DFT results

LaCCl (C2/m) | r2SCAN | E_form: -1.51 eV atom⁻¹
Nb5Ge3B (P6_3/mcm) | r2SCAN | E_form: -0.63 eV atom⁻¹
CePt2Au3 intermetallic (Imm2) | r2SCAN | E_form: -0.67 eV atom⁻¹
Ti3Sn (Pm-3n) | r2SCAN | E_form: -0.34 eV atom⁻¹
URuSb (uranium ruthenium antimonide) (P-62m) | r2SCAN | E_form: -0.51 eV atom⁻¹
CuMg2InSe4 (Pmn21) | r2SCAN | E_form: -0.99 eV atom⁻¹
Hf4C3 (hafnium carbide) (C2/m) | r2SCAN | E_form: -0.86 eV atom⁻¹
Sb8S3 (R-3m) | optB86b-vdW | E_form: -0.10 eV atom⁻¹
Cu5V2O10 (copper vanadium oxide) (P2_1/c) | r2SCAN+U | E_form: -1.44 eV atom⁻¹
NiV3S6 (nickel vanadium sulfide) (P-1) | r2SCAN | E_form: -1.01 eV atom⁻¹
MgCoF6 (magnesium cobalt fluoride) (R-3) | HSE06 | E_form: -2.46 eV atom⁻¹
ZnSb2O6 (zinc antimonate) (P4_2/mnm) | HSE06 | E_form: -1.45 eV atom⁻¹
PdCu7 (Fm-3m) | r2SCAN | E_form: -0.04 eV atom⁻¹
SbO(PO4) (C2/c) | r2SCAN | E_form: -1.94 eV atom⁻¹
CaPt2Zn4 (P42/mnm) | r2SCAN | E_form: -0.65 eV atom⁻¹
Mg2HgCdS4 (magnesium mercury cadmium sulfide) (I-42m) | HSE06 | E_form: -1.04 eV atom⁻¹
Sr2MgGe2O7 (P-42_1m) | r2SCAN | E_form: -2.61 eV atom⁻¹
LaFe9Si4 (lanthanum iron silicide) (I4/mcm) | r2SCAN | E_form: -0.29 eV atom⁻¹
ScTi2W intermetallic (Fm-3m) | PBEsol | E_form: 0.13 eV atom⁻¹
Pd4Sn intermetallic (I4/m) | r2SCAN | E_form: -0.41 eV atom⁻¹
La2Cu2Sn (Cmmm) | r2SCAN | E_form: -0.47 eV atom⁻¹
ScRh6P4 (scandium rhodium phosphide) (P-6) | r2SCAN | E_form: -0.95 eV atom⁻¹
RePd3 intermetallic (P-6m2) | r2SCAN+rVV10 | E_form: 0.01 eV atom⁻¹
spinel tritin tetranitride | r2SCAN+rVV10 | E_form: -0.02 eV atom⁻¹
Ca2Pd2Pb intermetallic (Fdd2) | r2SCAN | E_form: -0.70 eV atom⁻¹
PtInGe (platinum indium germanide) (Cmce) | r2SCAN | E_form: -0.41 eV atom⁻¹
Y3GaTe2 (yttrium gallium telluride) (C2/m) | r2SCAN | E_form: -1.33 eV atom⁻¹
ilmenite-type zinc metagermanate (R-3) | r2SCAN | E_form: -1.76 eV atom⁻¹
Ba2Pd (Pnma) | r2SCAN | E_form: -0.37 eV atom⁻¹
SmCrB4 (Pbam) | r2SCAN | E_form: -0.64 eV atom⁻¹
SmNi2Ge2 (I4/mmm) | r2SCAN | E_form: -0.73 eV atom⁻¹
Ca5Ge3O11 (P-1) | r2SCAN | E_form: -2.72 eV atom⁻¹